We ran r2SCAN+rVV10 on Ir4Li5F (P6_3/mmc) and found that its largest minus smallest principal plasma frequency is 8.08 eV.